Simulation summary

BeO4W (space group I-4, No. 82)
functional: r2SCAN, averaged at 300 K
average hole effective mass: 3.28 m0